Within r2SCAN+U, Fe2LaCaO6 (Pmn21, #31) is found to have a G of 78.1 GPa, a Young's modulus of elasticity of 204 GPa, a Poisson's ratio of 0.31, a mass density of 5.58 g/cc, a bulk modulus of 175 GPa and an A^U of 0.05.
AuSc2Si (Amm2, #38) was studied in DFT (r2SCAN), where its imaginary dielectric function ε2 (interband only) at 3 eV equals 10 and its imaginary dielectric function ε2 (interband only) at 5 eV equals 8.4.
Within DFT (r2SCAN), Cu8Ni4Sr (I4/mmm, #139) is found to have a single-crystal elastic constant C11 of 233 GPa, a single-crystal elastic constant C12 of 45.8 GPa, a single-crystal elastic constant C13 of 91.6 GPa, a single-crystal elastic constant C33 of 242 GPa, a single-crystal elastic constant C44 of 43.0 GPa and a single-crystal elastic constant C66 of 32.1 GPa.
Cr3GeN (Cmcm, #63) was studied in DFT (r2SCAN), where its number of electrons in occupied 2p states per N atom equals 4.2 and its occupied N 2p band center relative to the Fermi level equals -5.70 eV.
Within DFT (r2SCAN), Be3Ta (R-3m, #166) is found to have a L* of 76, a CIELAB red-green coordinate a* of 3, a b* (CIELAB color) of 3 and a CIE 1976 a,b chroma of 4.
AlVHf (Cmcm, #63) was studied in DFT (r2SCAN), where its net spin moment equals 0.00 Bohr magnetons per atom.
Au6La2Ge3 (P-62m, #189) was studied in DFT (r2SCAN), where its V/N equals 21.4 A^3/atom.
SnMg2Ba2Si (P4mm, #99) was studied in DFT (r2SCAN), where its V/N equals 30.8 A^3/atom.